At the LAK on r2SCAN geometries level, an O atom (bonded to 3 In and 1 Zn at 2.11 to 2.35 Å) in amorphous InGaZnO4 (defect-free, quenched sample 1) (remark: such values missed their lab check; a learned potential made the glass) shows a quadrupole coupling C_Q of ¹⁷O of -1.60 MHz. At the HSE06-D3(BJ)//r2SCAN+rVV10 level, the etch step (*NH)3SiF + HF(g) + H2O(g) → (*NH)2SiF2 + *NH2 + H2O(g) (HF breaking the Si-N back bond, with H2O as the proton's relay; NH in place of three of the site's O neighbours) on OH-terminated α-cristobalite SiO₂(101) (4.9 single silanols/nm²) (1.63 nm² supercell) (remark: r2SCAN+rVV10 missed its lab check on barriers; a lower path may exist) shows an activation barrier (from the adsorbed state) of 1.33 eV, a transition-state energy (relative to the separated reactants) of 0.10 eV and a reverse barrier (from an intermediate) of 1.18 eV.